Simulation summary

Crystal; Space group; System; Theory; Remark; Electronic DOS in a window of about ±0.2 eV centered on the Fermi energy [states/eV per atom]
TaSeS; #160; 2D sheet, 1 layer; LDA; -; 0.812
PdRuGe₂; #4; -; r²SCAN; doubtful; 0.145
tungsten (W); -; (110) surface plane, 11.2 Å film; GGA-PBE; -; 0.698
titanium nitride (TiN); -; (001) surface plane, 10.5 Å film; vdW-DF-C09; -; 0.406